DFT results

Calculations on CdI2-type silicon disulfide (P-3m1) with PBE+D3 yield an energy relative to the Ibam structure of 79.02 meV/atom.